optB88-vdW//rev-vdW-DF2 gives the reaction AlH(CH3)2* → Al(CH3)2* + H* on Al/Ni-terminated NiAl(110) precovered with 5.3 CH3 per nm² (0.94 nm² cell) (remark: the same calculation in rev-vdW-DF2 missed its lab check on clean surfaces' barriers) an activation energy from the adsorbed reactant of 0.26 eV, a reverse barrier height, E_b,rev, from products at infinite separation on the surface of 0.26 eV, an E_TS relative to the gas-phase reactant of -1.68 eV and a TS energy shift, covered minus clean surface, gas-referenced of -0.04 eV.